Simulation summary

amorphous In-Ga-Zn oxide (In:Ga:Zn = 3:2:1), 36 In atoms, defect-free, quenched sample 7 by r2SCAN (remark: not checked against measurements; a learned potential made the glass) -> one-sigma scatter of initial-state 1s BE shifts among In atoms 0.31 eV, lowest In 1s binding energy relative to the mean over In atoms (initial state) -0.82 eV, largest upward shift of the In 1s core-level binding energy from its site-averaged value (initial-state model) 0.49 eV
amorphous 3:1:1 indium-gallium-zinc oxide, 42 In atoms, sample 8, generated by quenching, no defect introduced by r2SCAN (remark: not checked against measurements; a learned potential made the glass) -> one-sigma scatter of initial-state 1s BE shifts among In atoms 0.25 eV, lowest In 1s binding energy relative to the mean over In atoms (initial state) -0.63 eV, largest upward shift of the In 1s core-level binding energy from its site-averaged value (initial-state model) 0.68 eV